Computed values

compound, space group, case, functional, result
ZrNiCuSi₂, I4̄m2, "uniaxially strained by +2.4% along [100], zero transverse strain", r²SCAN, mean nearest-neighbor separation 2.422 Å; smallest first-neighbour distance of silicon 2.296 Å; largest Si–ligand distance in the first coordination shell 2.326 Å
HfSnPt2Se8, P2/m, "+2.4% uniaxial strain along [100], other dimensions held", r2SCAN+D3(BJ), mean nearest-neighbor separation 2.564 Å; smallest first-neighbour distance of selenium 2.522 Å; largest Se–ligand distance in the first coordination shell 2.704 Å
Hg₃STe₂, Imm2, constrained to the Cd₃STe₂ lattice, r²SCAN, mean nearest-neighbor separation 2.650 Å; ⟨d⟩ from the Hg site to its 4 NNs 2.744 Å
TaMoCN, R3m, constrained to the TaNbCN lattice, r²SCAN, mean nearest-neighbor separation 2.146 Å; ⟨d⟩ from the Mo site to its 6 NNs 2.273 Å
BiTeS, C2/m, "uniaxially strained by +3.6% along [010], zero transverse strain", PBEsol, mean nearest-neighbor separation 2.727 Å; smallest first-neighbour distance of sulfur 2.687 Å; largest S–ligand distance in the first coordination shell 3.014 Å
SnCd₃STe₃, Pm, constrained to the SnGe₃STe₃ lattice, PBEsol, mean nearest-neighbor separation 2.801 Å; average Cd-site bond length (first coordination sphere) 2.888 Å
Mg₂Pb₃S₅, R3̄m, "uniaxially strained by +2% along [11̄00], zero transverse strain", r²SCAN, mean nearest-neighbor separation 2.819 Å; smallest first-neighbour distance of sulfur 2.685 Å; largest S–ligand distance in the first coordination shell 2.990 Å
Mg2AlGa3O8, R-3m, +1.5% shear strain between [11-20] and [1-100], r²SCAN, mean nearest-neighbor separation 1.948 Å; smallest first-neighbour distance of aluminum 1.932 Å; largest Al–ligand distance in the first coordination shell 1.936 Å
2H-NbSe2, P63/mmc, "+4.5% biaxial strain in the (0001) plane, other dimensions held", r2SCAN+D3(BJ), mean nearest-neighbor separation 2.639 Å; smallest first-neighbour distance of selenium 2.639 Å; largest Se–ligand distance in the first coordination shell 2.639 Å
rocksalt titanium mononitride, Fm3̄m, "biaxially strained by +1.5% in the (001) plane, cell otherwise fixed", r²SCAN, mean nearest-neighbor separation 2.116 Å; smallest first-neighbour distance of titanium 2.116 Å; largest Ti–ligand distance in the first coordination shell 2.148 Å
NiPd2In3, P-3m1, on the lattice of Pd2PtIn3, r²SCAN, mean nearest-neighbor separation 2.815 Å; ⟨d⟩ from the Ni site to its 8 NNs 2.822 Å
ScHfO₂, P6₃/mmc, constrained to the ScHfN₂ lattice, r²SCAN, mean nearest-neighbor separation 2.259 Å; ⟨d⟩ from the O site to its 6 NNs 2.262 Å
Co2GeS4, I-42m, on the lattice of Mn2GeS4, PBEsol, mean nearest-neighbor separation 2.218 Å; ⟨d⟩ from the Co site to its 4 NNs 2.202 Å
Ti₂Pt₂NiCuAl₂, P4̄m2, "uniaxially strained by -3% along [001], zero transverse strain", PBEsol, mean nearest-neighbor separation 2.591 Å; smallest first-neighbour distance of nickel 2.583 Å; largest Ni–ligand distance in the first coordination shell 2.599 Å
TiAuSi₂, P4/mmm, constrained to the TiAuAl₂ lattice, r²SCAN, mean nearest-neighbor separation 2.787 Å; ⟨d⟩ from the Si site to its 12 NNs 2.813 Å
tetragonal perovskite SRO, I4/mcm, "biaxially strained by +1% in the (110) plane, cell otherwise fixed", r²SCAN, mean nearest-neighbor separation 2.111 Å; smallest first-neighbour distance of oxygen 1.981 Å; largest O–ligand distance in the first coordination shell 2.014 Å
V4CN, C2/m, on the lattice of Ta4CN, r²SCAN, mean nearest-neighbor separation 2.074 Å; ⟨d⟩ from the V site to its 3 NNs 2.081 Å
zincblende gallium antimonide, F4̄3m, +1.2% shear deformation between [001] and [110], r²SCAN, mean nearest-neighbor separation 2.648 Å; smallest first-neighbour distance of antimony 2.648 Å; largest Sb–ligand distance in the first coordination shell 2.662 Å
ZrIrAs, F4̄3m, constrained to the TiIrAs lattice, r²SCAN, mean nearest-neighbor separation 2.557 Å; ⟨d⟩ from the Zr site to its 4 NNs 2.557 Å
ordered Ga₀.₂Al₀.₈N, Immm, "uniaxially strained by +3% along [010], zero transverse strain", r²SCAN, mean nearest-neighbor separation 2.027 Å; smallest first-neighbour distance of gallium 2.081 Å; largest Ga–ligand distance in the first coordination shell 2.098 Å
V₃N₂, R3̄c, constrained to the Nb₃N₂ lattice, r²SCAN, mean nearest-neighbor separation 2.148 Å; ⟨d⟩ from the V site to its 4 NNs 2.166 Å
CoGeSTe, Cm, on the lattice of SnGeSTe, PBEsol, mean nearest-neighbor separation 2.471 Å; ⟨d⟩ from the Co site to its 6 NNs 2.662 Å
In₃AlP₂As₂, Amm2, "uniaxially strained by +1.5% along [001], zero transverse strain", HSE06, mean nearest-neighbor separation 2.510 Å; smallest first-neighbour distance of phosphorus 2.467 Å; largest P–ligand distance in the first coordination shell 2.605 Å
Ir₄P₄TeSe₃, R3, constrained to the Ir₄As₄TeSe₃ lattice, HSE06, mean nearest-neighbor separation 2.401 Å; ⟨d⟩ from the P site to its 4 NNs 2.419 Å